formula & symmetry & system & method & remark & result \\
\hline
TiFe$_6$Sn$_6$ & P6/mmm & Sb on the Sn site (site 1 of 3), 1/18 substitution & DFT (PBEsol) & not the ground state & ΔE$_{sub}$ 0.1 eV \\
ScInS$_3$ & Cmc2$_1$ & 2D slab, layer number N = 1 & r²SCAN+D3(BJ) & - & valence band maximum below the vacuum level 6.9 eV \\
Zn$_2$ZrF$_8$ & C2/m & (001) slab, 8.5 Å slab & DFT (r2SCAN) & - & surface formation energy 0.2 J/m2 \\
Ti$_2$Nb$_2$CN$_3$ & P4mm & (110) slab, 8.7 Å slab & r²SCAN+rVV10 & - & near-Fermi-level density of states (DOS, window half-width ≈ 0.2 eV) 0.407 states/eV per atom \\
HfTi2SiO8 & Cmm2 & (010) surface, 9.7 Å film & DFT (PBEsol) & - & E$_{vac}$ − E$_{CBM}$ 5.9 eV \\
Hg2Zn3Te5 & Cm & - & hybrid DFT (HSE06) & - & computed minimum direct band gap 1.092 eV \\
ordered In$_{0.25}$Ga$_{0.75}$As & P3m1 & Si on the In site, 1/4 substitution & r²SCAN+rVV10 & doubtful: it includes the strain energy of another functional's geometry & ΔE$_{sub}$ 1.1 eV \\
In3NAsSb & Cm & (010) surface, 8.2 Å film & DFT (r2SCAN) & - & surface formation energy 0.4 J/m2 \\
MgPt$_2$ & I4$_1$/amd & neutral Pt-on-Mg antisite defect, supercell of 24 atoms & HISS & - & near-Fermi-level density of states (DOS, window half-width ≈ 0.4 eV) 0.350 states/eV per atom \\
Zr5TaSi4 & P4/m & - & DFT (r2SCAN) & - & near-Fermi-level density of states (DOS, window half-width ≈ 0.4 eV) 0.587 states/eV per atom \\
Hf$_5$CN$_4$ & I4/mmm & (110) slab, 9.0 Å slab & hybrid DFT (HSE06) & - & electron work function 2.0 eV \\
MgCd$_2$ZnS$_4$ & R3m & (11-20) slab, 10.0 Å slab & DFT (r2SCAN) & - & surface formation energy 0.5 J/m2 \\
BaCuSbSe$_3$ & P2$_1$/m & - & DFT (PBEsol) & - & E$_{form}$ -0.8 eV atom⁻¹ \\
D019 WIr$_3$ & P6$_3$/mmc & Ni on the W site, 1/6 substitution & DFT (PBEsol) & - & near-Fermi-level density of states (DOS, window half-width ≈ 0.4 eV) 0.677 states/eV per atom; spin polarisation in the vicinity of the Fermi level -6.50 %; total spin moment m$_s$ of the cell 1.133 μB; largest single-site spin moment (m$_{max}$) 0.559 μB \\
YCu4Ga6 & P-6m2 & Cd substituting for Ga (12-fold site), 1 in 18 & DFT (r2SCAN) & - & near-Fermi-level density of states (DOS, window half-width ≈ 0.4 eV) 0.291 states/eV per atom \\
Mg$_2$CdHgTe$_4$ & P3m1 & - & DFT (r2SCAN) & - & electron effective mass m* 0.11 m_0 \\